First-principles data

We ran AM05 on orthorhombic Pb$_2$ZnTe$_3$ [Immm, No. 71] and found that its electronic DOS in a window of about ±0.2 eV centered on the Fermi energy is 0.118 states/eV per atom.
When CoVAl [I4mm] is calculated with AM05+SOC, the electronic DOS in a window of about ±0.2 eV centered on the Fermi energy is 0.950 states/eV per atom.
When tetragonal TaNi$_6$Sb [P4/mmm, No. 123] is calculated with HSE06, the electronic DOS in a window of about ±0.2 eV centered on the Fermi energy is 0.527 states/eV per atom, the elastic modulus C$_{11}$ is 266.5 GPa, the elastic modulus C$_{12}$ is 191.8 GPa, the elastic modulus C$_{13}$ is 161.9 GPa, the elastic modulus C$_{33}$ is 270.4 GPa and the elastic modulus C$_{44}$ is -2.20 GPa.
When tetragonal SrMg$_2$InGe [I4mm, No. 107] (at p = 3 GPa) is calculated with r2SCAN, the electronic DOS in a window of about ±0.2 eV centered on the Fermi energy is 0.227 states/eV per atom.
When hexagonal TaPtSi [P$\bar{6}$2m, No. 189] is calculated with vdW-DF-cx, the electronic DOS in a window of about ±0.2 eV centered on the Fermi energy is 0.574 states/eV per atom.
When cubic PbMoF$_6$ [Fm$\bar{3}$m, No. 225] is calculated with r2SCAN, the electronic DOS in a window of about ±0.2 eV centered on the Fermi energy is 1.013 states/eV per atom, the spin polarization ratio near the Fermi energy is 100 %, the largest local magnetic moment (spin contribution) is 1.747 Bohr magnetons and the total energy with respect to the R$\bar{3}$m structure is 11.39 meV atom⁻¹.
We ran HSE06 on monoclinic Ba$_3$Zn$_2$Sn$_4$ [C2/m, No. 12] (+1% (001) biaxial strain) and found that its electronic DOS in a window of about ±0.2 eV centered on the Fermi energy is 0.179 states/eV per atom, its ΔE vs. the undeformed cell is 1.698 meV atom⁻¹ and its mean biaxial stress (tension positive) is 0.851 GPa.
We ran r2SCAN on rhombohedral BiSbTe$_3$ [R3m, No. 160] and found that its electronic DOS in a window of about ±0.2 eV centered on the Fermi energy is 0.071 states/eV per atom.
We ran r2SCAN on orthorhombic Mn$_4$Pt$_2$CuAg [C222, No. 21] (+3% (001) biaxial strain) and found that its electronic DOS in a window of about ±0.2 eV centered on the Fermi energy is 0.349 states/eV per atom and its largest local magnetic moment (spin contribution) is 3.859 Bohr magnetons.
We ran BLYP on monoclinic CrTi$_2$NbN$_4$ [C2/m, No. 12] and found that its electronic DOS in a window of about ±0.2 eV centered on the Fermi energy is 0.590 states/eV per atom, its spin polarization ratio near the Fermi energy is 12.57 % and its largest local magnetic moment (spin contribution) is 1.448 Bohr magnetons.
When rhombohedral BaLa$_2$Ir [R$\bar{3}$m, No. 166] (under biaxial strain of +1% in the (0001) plane, other dimensions fixed) is calculated with TM, the electronic DOS in a window of about ±0.2 eV centered on the Fermi energy is 0.943 states/eV per atom, the Fermi velocity averaged over the Fermi surface is 2.861 10⁵ m/s, the ΔE vs. the undeformed cell is 1.446 meV atom⁻¹ and the mean biaxial stress (tension positive) is 0.658 GPa.
We ran LDA on trigonal TiV$_3$Pb$_2$Ge$_2$ [P3m1, No. 156] and found that its electronic DOS in a window of about ±0.2 eV centered on the Fermi energy is 0.687 states/eV per atom and its largest local magnetic moment (spin contribution) is 0.000 Bohr magnetons.